compound & system & theory & remark & result \\
\hline
asymmetric Σ51 (1 $\bar{4}$ 0)/($\bar{1}$0 $\bar{2}$ 7) grain boundary (48.9°) in bcc Mo with an interstitial C atom & stability rank 117 (of 123 sites, from the most stable down) by ML interatomic potential, 0.81 solute atoms per nm² of area & PBEsol + Landauer transport & the same calculation in r2SCAN missed its lab check on pure metals' clean boundaries & specific resistance added to the clean boundary's 0.026 fΩ m²; specific resistance 1.01 fΩ m²; mean electron reflection probability (incident from the (1 -4 0) grain) 56.9 %; mean electron reflection probability (incident from the (-10 -2 7) grain) 54.7 %; Landauer conductance per area 0.5536 ×10¹⁵ S/m² \\
gaseous tetrakis(ethylmethylamido)hafnium (Hf(NEtMe)4) & Hf atom (bonded to 4 N), single molecule in vacuum & RPBE ΔSCF on r2SCAN+rVV10 geometries & its lab check passed, but lacked some of these elements; less sure for a transition metal in a compound & core-level Hf 4f7/2 binding-energy shift (relative to Hf bonded to 4 Cl in gaseous HfCl4) -3.98 eV \\
L12 scandium trialuminide & Si incorporated on the Al sublattice (Si$_{\mathrm{Al}}$) & r2SCAN & not checked against measurements & relaxation volume -3.7 Å³; slope of the formation energy with tensile biaxial strain in the (001) plane (minimum over orientations) 28 meV/%; slope of the formation energy with tensile biaxial strain in the (001) plane (maximum over orientations) 48 meV/%; slope of the formation energy with tensile strain under uniaxial stress along [100] (minimum over orientations) 4 meV/%; slope of the formation energy with tensile strain under uniaxial stress along [100] (maximum over orientations) 20 meV/% \\
gas-phase reaction Zn(acnac)2 → Zn(acnac) + acnac & acnac: 4-methylamino-3-penten-2-onato & a collision-limit estimate on PBE0-D3(BJ) & not checked against measurements & log10 of an upper bound on the high-pressure rate constant in s⁻¹ (200 °C) -22.7; log10 of an upper bound on the high-pressure rate constant in s⁻¹ (300 °C) -15.0; log10 of an upper bound on the high-pressure rate constant in s⁻¹ (400 °C) -9.7 \\
amorphous ZrO2 & one Kr atom, at one cell's bottleneck, in a ring of 5 Zr and 5 O atoms, centred 1.68 Å from the nearest atom of the undisturbed glass, closest contact Kr to O 2.55 Å & r2SCAN+rVV10 & a learned potential made the glass; bonds of the glass change; a lower path may be missing & length of the hop over the barrier 3.2 Å; largest net move of an atom of the glass in the hop over the barrier 1.2 Å; barrier of that single hop from its shallower side (at coarser settings) 0.62 eV; barrier of that single hop from its deeper side (at coarser settings) 2.56 eV \\
clean copper (111) surface & MoCl5 adsorbed on a full inhibitor layer of butylphosphonic acid (bound by BuPO3H2 → PC4H10O3* + ½ H2; 5.4 per nm²), less one molecule per cell,, supercell area of 1.48 nm² & transition-state theory on optB88-vdW//r2SCAN+rVV10 & not checked against measurements; each molecule is taken to wait as the bound ion; the adsorbed precursor is ionized, so this holds only at about one per cell; the reference layer relaxed to a lower form; with estimated vibrations & Arrhenius activation energy of molecular desorption (400 °C) 1.07 eV; log10 of the rate constant of molecular desorption in s⁻¹ (250 °C) 6.5; log10 of the rate constant of molecular desorption in s⁻¹ (400 °C) 8.9; log10 of the rate constant of molecular desorption in s⁻¹ (550 °C) 10.3 \\
wurtzite-type GaN substituted with calcium on 6.25% of the cation sites and compensating nitrogen vacancies on 2.08% of the nitrogen sites & fully relaxed, single Ga$_{45}$Ca$_{3}$N$_{47}$ SQS, single domain & r2SCAN & the same calculation in r2SCAN+rVV10 missed its lab check & piezoelectric constant d33 4.0 pm/V; piezoelectric constant d31 -1.8 pm/V; piezoelectric constant d15 -3.4 pm/V; piezoelectric constant d33,f of a clamped film (along c) 3.00 pm/V \\
elementary step CCCC* → CCC* + C* on the Si-terminated (111) surface of C54-TiSi$_{2}$ & - & optB88-vdW//rev-vdW-DF2 & not checked against measurements; the surface itself rearranges & reaction energy (each species adsorbed separately) -0.46 eV \\